Computed values

formula  space group  case  method  hydrostatic tensile stress (at 0.8% mean linear strain) [GPa]  hydrostatic tensile stress (at 2% mean linear strain) [GPa]  hydrostatic tensile stress (at 4% mean linear strain) [GPa]  hydrostatic tensile stress (at 6% mean linear strain) [GPa]  hydrostatic tensile stress (at 8% mean linear strain) [GPa]  hydrostatic tensile stress (at 10% mean linear strain) [GPa]
indium(III) phosphide  F-43m, cubic  under negative hydrostatic pressure  RPBE  1.21  2.78  4.78  6.17  7.08  7.62
CoSi2  Fm-3m  fluorite-type structure, in hydrostatic tension  RPBE  3.89  8.89  14.9  18.7  21.4  23.3